Calculated properties

MnCo2Al3 [P4/mmm]
functional: PBEsol+DMFT
largest long-lived d-shell local moment in the paramagnetic state: 1.985 μ_B
maximum short-time (τ = 0) d-shell moment: 2.580 μ_B

PtNi2Cu3 [R-3m]
functional: r2SCAN+rVV10
average volume per atom: 12 A^3/atom

La2Cu2Ga [C2/m], Zn_Cu defect, 1 in every 14 substituted
functional: HSE
remark: doubtful: it includes the strain energy of another functional's geometry
substitutional energy: -0.2 eV

Sc2SiS [R-3m]
functional: PET-OMat-S (machine-learned potential)
c44: 70.47 GPa
ν_VRH: 0.283
longitudinal sound speed in the polycrystalline material: 6.388 km/s
polycrystalline transverse sound velocity: 3.513 km/s
Debye temperature (elastic): 436.0 K

Hf3NbAl2C2 [P3m1], (11-20) surface, 4.8 Å film
functional: GGA-PBEsol
calculated energy band gap: 0.0 eV

Mn2Pt5Zn [Pbam], (100) surface, 8.1 Å film
functional: HSE
D(E) averaged from about 0.2 eV below to about 0.2 eV above EF: 0.342 states/eV per atom
spin polarisation near the Fermi level: -24.53 %
maximum atom-resolved spin moment: 4.487 μ_B

Hf5C4N [C2/m]
functional: HSE
D(E) averaged from about 0.4 eV below to about 0.4 eV above EF: 0.117 states/eV per atom

WAl [P4/nmm]
functional: GGA-PBEsol
average volume per atom: 15 A^3/atom

SrCaInN [Cmcm], (001) surface, 4.9 Å film
functional: PET-MAD-S 1.6 (machine-learned potential)
surface energy per unit area: 0.6 J m-2

FrZnBi [P-6m2], (11-20) surface, film 11.7 angstroms in thickness
functional: HSE
calculated Eg^dir: 0.930 eV

Ir3Si7 [Im-3m], neutral V_Si defect (next to 4 Ir), 40-atom supercell, Ir-rich conditions
functional: r2SCAN+D3(BJ)
energy of formation: 0.4 eV

ScHfZr2 [Pnma], (001) surface, film 19.2 angstroms in thickness
functional: GGA-PBEsol
surface energy per unit area: 1.9 J m-2

MgZr3Pt2PdAl2 [Cm], neutral Al_Pt defect, periodic cell with 27 atoms
functional: HSE
D(E) averaged from about 0.4 eV below to about 0.4 eV above EF: 0.346 states/eV per atom

HfCl4 [P2/c]
functional: r2SCAN+D3(BJ)
formation energy from the elements: -2.2 eV per atom
lab value: formation enthalpy = -991 kJ/mol, or -2.05 eV/atom

Ir4Pd5 [I4/mmm]
functional: HSEsol
calculated energy band gap: 0.0 eV

Nb3TeCl7, neutral V_Cl defect (site 3 of 3) in a sheet, periodic cell with 33 atoms
functional: HSE12
remark: doubtful
IP: 5.8 eV

Sr2ScSbO6 [C2/m], Sn_Sb defect, 1 in every 4 substituted
functional: GGA-PBEsol
substitutional energy: 1.7 eV

CsC2O2 [C2/m], neutral V_O defect, 40-atom supercell, referenced to the pure elements
functional: HSE
remark: doubtful: it relaxed to a cell whose proportions differ from the given one's by over 8%
energy of formation: 4.3 eV

ThCuPO [P4/nmm], (100) surface, film 3.9 angstroms in thickness
functional: HSE
remark: doubtful: it includes the strain energy of another functional's geometry
surface energy per unit area: 1.3 J m-2

TaNbCN [P6_3mc], neutral Nb_Ta defect, periodic cell with 32 atoms
functional: GGA-PBEsol
D(E) averaged from about 0.4 eV below to about 0.4 eV above EF: 0.317 states/eV per atom

Co3Al4 [R3m], (11-20) surface, film 6.8 angstroms in thickness
functional: WC
work function: 4.0 eV

K2NaSbCl6 [R3], Sr_K defect (site 2 of 2), 1 in every 8 substituted
functional: GGA-PBEsol
remark: doubtful: a missing or small moment may come from starting with too little spin, or none
substitutional energy: -0.2 eV

Ti3WRu2 [P4/mmm], (110) surface, 4.3 Å film
functional: HSE
calculated energy band gap: 0.0 eV

CrAlF6 [R-3]
functional: r²SCAN
maximum atom-resolved spin moment: 2.554 μ_B